First-principles data

| Compound | Symmetry | System | Theory | Remark | Result | expt. |
|---|---|---|---|---|---|---|
| orthorhombic Bi2 Ca2 O7 | Imma | As dopant on a Bi site (As_Bi) (site 1 of 2), substituted fraction x = 1/8 | HSE06 | - | calculated largest gap near EF 1.620 eV; calculated HOMO-LUMO energy gap ΔEHL 1.620 eV | - |
| monoclinic Bi1 F1 O2 Pb1 | P2_1/m | In dopant on a Pb site (In_Pb), substituted fraction x = 1/6 | LDA | - | calculated largest gap near EF 0.922 eV; calculated HOMO-LUMO energy gap ΔEHL 0.105 eV | - |
| rhombohedral Ga6 In1 P7 | R3 | neutral vacancy on the Ga sublattice (V_Ga) (site 2 of 2), 28-site supercell | HSE06 | - | calculated largest gap near EF 1.358 eV; calculated HOMO-LUMO energy gap ΔEHL 0.297 eV; net spin magnetisation per cell 3 μ_B; highest spin magnetic moment among all atomic sites 0.320 μ_B | - |
| Cd3ZnS4 | Cc | neutral Zn vacancy, 32-atom cell | GAM | doubtful: the moment doesn't fit the electron count, so bands are partly filled on this k-mesh | calculated largest gap near EF 1.607 eV; calculated HOMO-LUMO energy gap ΔEHL 0.000 eV | - |
| ilmenite-type zinc metagermanate | - | Ta dopant on a Zn site (Ta_Zn), substituted fraction x = 1/8 | r2SCAN | - | calculated largest gap near EF 1.765 eV; calculated HOMO-LUMO energy gap ΔEHL 0.000 eV | - |
| calcium metagermanate perovskite | Pnma | Se dopant on a Ge site (Se_Ge), substituted fraction x = 1/8 | HSE06 | - | calculated largest gap near EF 3.531 eV; calculated HOMO-LUMO energy gap ΔEHL 3.531 eV | - |
| TiSi3C4 | Amm2 | - | r2SCAN | - | calculated largest gap near EF 1.781 eV; calculated HOMO-LUMO energy gap ΔEHL 1.781 eV | - |
| monoclinic Ba1 Cl2 H2 O7 | C2/c | Br dopant on a Cl site (Br_Cl), substituted fraction x = 1/4 | HSE06 | - | calculated largest gap near EF 6.500 eV; calculated HOMO-LUMO energy gap ΔEHL 6.500 eV | - |
| BaSnTi2O6 | P4mm | - | HSE06 | doubtful: it relaxed to a cell whose proportions differ from the given one's by over 8% | calculated largest gap near EF 2.253 eV; calculated HOMO-LUMO energy gap ΔEHL 2.253 eV | - |
| cubic Au3 Bi4 Gd3 | I-43d | Sb dopant on a Bi site (Sb_Bi), substituted fraction x = 1/16 | HSE06 | doubtful: the k-points may have missed a band edge, or a crossing of bands | calculated largest gap near EF 0.630 eV; calculated HOMO-LUMO energy gap ΔEHL 0.630 eV | - |
| monoclinic Hf1 O10 Sc4 Ti1 | Cm | neutral vacancy on the Sc sublattice (V_Sc) (site 3 of 4), 48-site supercell | BEEF-vdW | - | calculated largest gap near EF 2.542 eV; calculated HOMO-LUMO energy gap ΔEHL 0.000 eV | - |
| kyanite (Al2SiO5) | - | Sn dopant on a Si site (Sn_Si) (site 2 of 2), substituted fraction x = 1/4 | HLE16 | - | calculated largest gap near EF 4.752 eV; calculated HOMO-LUMO energy gap ΔEHL 4.752 eV | undoped Al2SiO5 (kyanite, P-1): band gap 9.4 eV (300 K, normal-incidence specular reflectance) |
| CdHg4Te5 | I-4 | Br substituting for Te (next to 4 Hg), 6.67% Br | HSE06 | - | calculated largest gap near EF 0.229 eV; calculated HOMO-LUMO energy gap ΔEHL 0.000 eV | undoped Hg0.8Cd0.2Te (alloy, F-43m): band gap 0.16 eV (298 K, optical absorption) |
| K2NiF4-type Ba2ZrO4 | - | Ir dopant on a Zr site (Ir_Zr), substituted fraction x = 1/5 | r2SCAN | - | calculated largest gap near EF 2.261 eV | - |
| Zn8SSe7 | R3m | neutral Zn vacancy (site 6 of 8), 48-atom cell | r2SCAN | - | calculated largest gap near EF 1.615 eV; calculated HOMO-LUMO energy gap ΔEHL 0.000 eV | - |
| rhombohedral Rb1 S1 Tl1 | R3m | neutral Tl-on-Rb antisite defect (Tl_Rb), 36-site supercell | r2SCAN+D3(BJ) | - | calculated largest gap near EF 1.950 eV; calculated HOMO-LUMO energy gap ΔEHL 1.950 eV | - |
| orthorhombic B1 C3 K2 N3 | Fdd2 | - | r2SCAN+D4 | - | calculated largest gap near EF 4.011 eV; calculated HOMO-LUMO energy gap ΔEHL 2.801 eV | - |
| cubic antiperovskite Na3TeH | - | Bi dopant on a Te site (Bi_Te), substituted fraction x = 1/8 | r2SCAN | - | calculated largest gap near EF 2.394 eV; calculated HOMO-LUMO energy gap ΔEHL 0.000 eV | - |
| tetragonal Ag3 Cu1 I4 | I-42m | neutral vacancy on the Ag sublattice (V_Ag) (site 2 of 2), 32-site supercell | HSE06 | - | calculated largest gap near EF 2.537 eV; calculated HOMO-LUMO energy gap ΔEHL 0.000 eV | - |
| AsTeS2 | P1 | - | HSE06+D3(BJ) | - | calculated largest gap near EF 1.715 eV; calculated HOMO-LUMO energy gap ΔEHL 1.715 eV | - |
| rhombohedral Al1 As2 B1 | R3m | neutral vacancy on the Al sublattice (V_Al) (site 2 of 2), 72-site supercell | HSE06 | - | calculated largest gap near EF 0.795 eV; calculated HOMO-LUMO energy gap ΔEHL 0.000 eV | - |
| monoclinic As6 Ga5 In3 P2 | C2 | neutral Ga-on-In antisite defect (Ga_In) (next to 3 As and 1 P), 32-site supercell | CAM-B3LYP | - | calculated largest gap near EF 3.220 eV; calculated HOMO-LUMO energy gap ΔEHL 3.220 eV | - |
| monoclinic Cr2 Ga1 K1 O8 | C2/m | neutral vacancy on the Cr sublattice (V_Cr), 36-site supercell | HSE06 | - | calculated largest gap near EF 3.017 eV; calculated HOMO-LUMO energy gap ΔEHL 3.017 eV; net spin magnetisation per cell 2 μ_B; highest spin magnetic moment among all atomic sites 0.837 μ_B | - |
| monoclinic Mg2 S3 Se1 Zn2 | Pm | P dopant on a S site (P_S) (site 1 of 3), substituted fraction x = 1/12 | WC | - | calculated largest gap near EF 1.952 eV; calculated HOMO-LUMO energy gap ΔEHL 0.115 eV | - |